Simulation summary

Crystal & Case & Functional & Remark & Isotropic ⁶⁷Zn hyperfine coupling a [MHz] & Axial ⁶⁷Zn hyperfine coupling b (A∥ = a + 2b) [MHz] \\
\hline
ZnO & Ag$_{Zn}$–Na$_{Zn}$ complex, charge 0, spin 1, about Cs symmetry, nucleus: Zn with 4 O at 1.95 to 1.96 Å, 3.35 Å from the atom with the most spin, mean of 2 alike & DD-PBE0 on HSE06 geometries & the isotropic part lacks core polarization & -5.54 & -0.67 \\